| compound | space group | functional | cell volume per atom [Å3/atom] |
|---|---|---|---|
| Ti2NbC2N | Amm2 | DFT-PBEsol | 10.5 |